Crystal, Symmetry, Method, Result
La6BiP2Se3, C2/m, r2SCAN+rVV10, elastic tensor component C46 -11.0 GPa
WSeS, P-3m1, r2SCAN+rVV10, elastic tensor component C11 230 GPa; elastic tensor component C12 50.0 GPa; elastic tensor component C13 10.7 GPa; elastic tensor component C33 49.5 GPa; elastic tensor component C44 16.1 GPa; elastic tensor component C14 0.0 GPa